Calculated properties

1. clean Si(001)-2×1, with its top layer of Ge, neutral Sn atom on Si's site, 2.36 nm² cell: r2SCAN+rVV10 average tin–host bond length (tin in the second atomic layer) 2.61 Å, mean length of the Sn atom's bonds to the host (in the third atomic layer (between the dimer rows)) 2.55 Å, mean length of the Sn atom's bonds to the host (in the third atomic layer (under a dimer row)) 2.77 Å, mean length of the Sn atom's bonds to the host (in the fourth atomic layer (between the dimer rows)) 2.55 Å, mean length of the Sn atom's bonds to the host (in the fourth atomic layer (under a dimer row)) 2.54 Å, mean distance from tin in the sixth atomic layer to its bonded host neighbours 2.53 Å